Simulation summary

GGA-PBEsol gives TiV2Cr (Fm-3m, cubic) a bulk modulus of 187 GPa.

MACE-MPA-0 (machine-learned potential) gives Li2InAsI6 (R-3, rhombohedral) a bulk modulus of 11 GPa.